1. amorphous InGaZnO4 cooled from the melt at 3 K/ps, O atom (neighbours Ga at 1.87 Å (which has 5 O), In at 2.10 Å (5 O), In at 2.12 Å (4 O); 2.5 Å from the defect) at an O vacancy holding two H (charge 0; as two H on metals; the missing O was bonded to 3 In and 1 Zn; nearest metals Zn at 1.9 Å, In at 2.2 Å, In at 2.2 Å, In at 2.3 Å and Ga at 3.1 Å): r²SCAN (remark: such values missed their lab check; a learned potential made the glass) C_Q(¹⁷O) 4.93 MHz, electric field gradient asymmetry parameter 0.34
2. amorphous oxide with a metal composition of In:Ga:Zn = 1:2:1, O atom (bonded to 1 In, 1 Ga and 1 Zn; 3.89 Å from the defect) at an O vacancy holding one H (charge +1; as H on metal; the missing O was bonded to 1 In and 2 Ga; nearest metals Ga at 1.8 Å, In at 1.9 Å, Ga at 2.2 Å, Ga at 3.6 Å and Ga at 3.7 Å): HSE06 on r2SCAN geometries (remark: such values missed their lab check; a learned potential made the glass; includes a lasting rearrangement of the glass) C_Q(¹⁷O) 4.47 MHz
3. amorphous oxide with a metal composition of In:Ga:Zn = 3:1:2, O atom (bonded to 1 In, 1 Ga and 1 Zn; 2.75 Å from the defect) at an O vacancy holding two H (charge 0; as two H on metals; the missing O was bonded to 2 In and 1 Ga; nearest metals Ga at 1.8 Å, In at 2.1 Å, In at 2.4 Å, Ga at 3.4 Å and Zn at 3.5 Å): LAK on r2SCAN geometries (remark: such values missed their lab check; a learned potential made the glass) C_Q(¹⁷O) 4.44 MHz
4. amorphous oxide with a metal composition of In:Ga:Zn = 4:1:1, O atom (bonded to 3 In; 3.60 Å from the defect) at an O vacancy (charge +2; the missing O was bonded to 3 In and 1 Zn; nearest metals In at 2.3 Å, In at 2.4 Å, In at 2.4 Å, Zn at 2.7 Å and Ga at 3.6 Å): HSE06 on r2SCAN geometries (remark: such values missed their lab check; a learned potential made the glass; includes a lasting rearrangement of the glass) C_Q(¹⁷O) 5.59 MHz
5. amorphous indium-gallium oxide (1:2 In:Ga), O atom (bonded to 3 Ga at 1.83 to 2.06 Å), undefected host, quenched structure no. 1: r²SCAN (remark: such values missed their lab check; a learned potential made the glass) C_Q(¹⁷O) 4.35 MHz, electric field gradient asymmetry parameter 0.63
6. amorphous oxide with a metal composition of In:Ga:Zn = 1:3:2, O atom (bonded to 3 Ga; 3.24 Å from the defect) at an O vacancy holding one H (charge -1; as H on metal; the missing O was bonded to 1 In, 1 Ga and 2 Zn; nearest metals Zn at 1.4 Å, Ga at 1.6 Å, Zn at 2.3 Å, In at 2.4 Å and Ga at 3.4 Å): r²SCAN (remark: such values missed their lab check; a learned potential made the glass; it may ionize in a larger cell; metals trap two of the electrons, and in HSE06 such forms are almost never as stable as charge +1) C_Q(¹⁷O) 5.49 MHz, electric field gradient asymmetry parameter 0.28
7. amorphous oxide with a metal composition of In:Ga:Zn = 1:1:2, O atom (bonded to 1 In and 2 Ga; 3.66 Å from the defect) at interstitial H (charge -1; as a hydroxyl; nearest metals Ga at 2.4 Å, In at 2.6 Å, Zn at 2.9 Å, Ga at 3.1 Å and Ga at 3.3 Å): r²SCAN (remark: such values missed their lab check; a learned potential made the glass; metals trap two of the electrons, and in HSE06 such forms are almost never as stable as charge +1; includes a lasting rearrangement of the glass) C_Q(¹⁷O) 5.52 MHz, electric field gradient asymmetry parameter 0.30
8. amorphous oxide with a metal composition of In:Ga:Zn = 3:1:1, O atom (bonded to 4 In at 2.20 to 2.51 Å), undefected host, quenched structure no. 2: LAK on r2SCAN geometries (remark: such values missed their lab check; a learned potential made the glass) C_Q(¹⁷O) 1.26 MHz
9. amorphous oxide with a metal composition of In:Ga:Zn = 4:2:3, O atom (bonded to 1 In and 2 Zn; 3.94 Å from the defect) at interstitial H (charge -1; as a hydroxyl; nearest metals Zn at 2.3 Å, Zn at 2.3 Å, Zn at 2.5 Å, In at 2.7 Å and In at 3.1 Å): HSE06 on r2SCAN geometries (remark: such values missed their lab check; a learned potential made the glass; it may ionize in a larger cell; metals trap two of the electrons, and in HSE06 such forms are almost never as stable as charge +1) C_Q(¹⁷O) 4.43 MHz
10. amorphous In-Ga-Zn oxide (In:Ga:Zn = 2:2:1), O atom (bonded to 2 In and 1 Zn; 2.57 Å from the defect) at interstitial H (charge -1; as H on metal; nearest metals Ga at 1.6 Å, In at 2.5 Å, Zn at 3.3 Å, Zn at 3.3 Å and In at 3.3 Å): r²SCAN (remark: such values missed their lab check; a learned potential made the glass; usually not the lowest form at this charge) C_Q(¹⁷O) 6.25 MHz, electric field gradient asymmetry parameter 0.50
11. amorphous oxide with a metal composition of In:Ga:Zn = 2:1:1, O atom (bonded to 2 Ga and 2 Zn at 1.89 to 2.06 Å), undefected host, quenched structure no. 3: LAK on r2SCAN geometries (remark: such values missed their lab check; a learned potential made the glass; the sign means little, as η is near 1) C_Q(¹⁷O) -1.95 MHz
12. amorphous oxide with a metal composition of In:Ga:Zn = 5:1:6, O atom (bonded to 3 In and 1 Zn; 3.36 Å from the defect) at interstitial H (charge -1; as a hydroxyl; nearest metals In at 2.2 Å, Zn at 2.4 Å, Zn at 2.5 Å, In at 2.5 Å and In at 2.9 Å): HSE06 on r2SCAN geometries (remark: such values missed their lab check; a learned potential made the glass; metals trap two of the electrons, and in HSE06 such forms are almost never as stable as charge +1; includes a lasting rearrangement of the glass) C_Q(¹⁷O) -1.68 MHz
13. amorphous gallium-zinc oxide (5:1 Ga:Zn), O atom (bonded to 3 Ga; 2.71 Å from the defect) at an O vacancy holding two H (charge +2; as one H on metal and a hydroxyl; the missing O was bonded to 3 Ga; nearest metals Ga at 1.8 Å, Ga at 1.9 Å, Ga at 2.2 Å, Ga at 3.4 Å and Ga at 3.7 Å): r²SCAN (remark: such values missed their lab check; a learned potential made the glass) C_Q(¹⁷O) 5.64 MHz, electric field gradient asymmetry parameter 0.37
14. amorphous indium-gallium oxide (1:1 In:Ga), O atom (bonded to 3 Ga; 3.00 Å from the defect) at interstitial H (charge +1; as a hydroxyl; nearest metals Ga at 2.3 Å, Ga at 2.3 Å, Ga at 2.5 Å, Ga at 2.9 Å and In at 3.2 Å): r²SCAN (remark: such values missed their lab check; a learned potential made the glass) C_Q(¹⁷O) 5.06 MHz, electric field gradient asymmetry parameter 0.24
15. amorphous indium-gallium oxide (3:1 In:Ga), O atom (neighbours Ga at 1.81 Å (which has 4 O), In at 2.04 Å (5 O), In at 2.22 Å (6 O); 2.91 Å from the defect) at an O vacancy holding one H (charge -1; as H on metal; the missing O was bonded to 1 In and 2 Ga; nearest metals Ga at 1.8 Å, In at 2.0 Å, Ga at 2.7 Å, Ga at 3.0 Å and Ga at 3.5 Å): LAK on r2SCAN geometries (remark: such values missed their lab check; a learned potential made the glass; it may ionize in a larger cell; metals trap two of the electrons, and in HSE06 such forms are almost never as stable as charge +1) C_Q(¹⁷O) 4.85 MHz, electric field gradient asymmetry parameter 0.16
16. amorphous indium-zinc oxide (1:3 In:Zn), O atom (bonded to 1 In and 3 Zn; to 2 In and 2 Zn without the defect; 2.48 Å from the defect) at interstitial H (charge -1; as a hydroxyl; nearest metals Zn at 2.4 Å, Zn at 2.5 Å, Zn at 2.6 Å, Zn at 2.6 Å and Zn at 2.7 Å): HSE06 on r2SCAN geometries (remark: such values missed their lab check; a learned potential made the glass; it may ionize in a larger cell; metals trap two of the electrons, and in HSE06 such forms are almost never as stable as charge +1) C_Q(¹⁷O) 1.95 MHz
17. amorphous indium-gallium oxide (1:5 In:Ga), O atom (bonded to 3 Ga; 2.62 Å from the defect) at an O vacancy (charge 0; the missing O was bonded to 4 Ga; nearest metals Ga at 1.3 Å, Ga at 1.6 Å, Ga at 2.3 Å, Ga at 2.3 Å and Ga at 3.4 Å): LAK on r2SCAN geometries (remark: such values missed their lab check; a learned potential made the glass) C_Q(¹⁷O) 5.31 MHz
18. amorphous Ga-Zn oxide (Ga:Zn = 1:1), O atom (bonded to 2 Ga and 2 Zn; 2.53 Å from the defect) at an O vacancy holding two H (charge 0; as two H on metals; the missing O was bonded to 2 Ga and 2 Zn; nearest metals Ga at 1.9 Å, Zn at 2.3 Å, Zn at 2.7 Å, Zn at 3.0 Å and Ga at 3.0 Å): r²SCAN (remark: such values missed their lab check; a learned potential made the glass) C_Q(¹⁷O) -3.50 MHz, electric field gradient asymmetry parameter 0.69
19. amorphous indium-zinc oxide (1:2 In:Zn), O atom (bonded to 3 Zn; 3.07 Å from the defect) at interstitial H (charge -1; as a hydroxyl; nearest metals Zn at 2.5 Å, Zn at 2.5 Å, Zn at 2.7 Å, In at 2.9 Å and Zn at 3.1 Å): r²SCAN (remark: such values missed their lab check; a learned potential made the glass; it may ionize in a larger cell; metals trap two of the electrons, and in HSE06 such forms are almost never as stable as charge +1; includes a lasting rearrangement of the glass) C_Q(¹⁷O) 4.19 MHz, electric field gradient asymmetry parameter 0.36
20. glassy Ga2O3, O atom (bonded to 3 Ga at 1.87 to 1.94 Å), undefected host, quenched structure no. 3: HSE06 on r2SCAN geometries (remark: such values missed their lab check; a learned potential made the glass) C_Q(¹⁷O) 6.83 MHz
21. amorphous gallium-zinc oxide (2:1 Ga:Zn), O atom (bonded to 2 Ga and 1 Zn; 3.94 Å from the defect) at an O vacancy holding one H (charge -1; as H on metal; the missing O was bonded to 3 Ga; nearest metals Ga at 1.4 Å, Ga at 1.6 Å, Ga at 2.2 Å, Ga at 3.4 Å and Zn at 3.4 Å): r²SCAN (remark: such values missed their lab check; a learned potential made the glass; metals trap two of the electrons, and in HSE06 such forms are almost never as stable as charge +1; the sign means little, as η is near 1) C_Q(¹⁷O) 4.04 MHz, electric field gradient asymmetry parameter 0.96
22. amorphous oxide with a metal composition of In:Ga:Zn = 1:3:6, O atom (bonded to 1 In, 1 Ga and 2 Zn at 1.81 to 2.34 Å), undefected host, quenched structure no. 4: r²SCAN (remark: such values missed their lab check; a learned potential made the glass) C_Q(¹⁷O) -3.65 MHz, electric field gradient asymmetry parameter 0.56